First-principles data

PBEsol run on ordered BaSi1.75Ge0.25 (C2) finished: average distance from Ge to its 3 nearest neighbors = 2.595 angstrom, average distance from Si to its 3 nearest neighbors = 2.505 angstrom